DFT results

Crystal  Symmetry  Functional  Formation energy [eV/atom]
Sr6In2GaSi3  C2, No. 5  r2SCAN+SOC  -0.54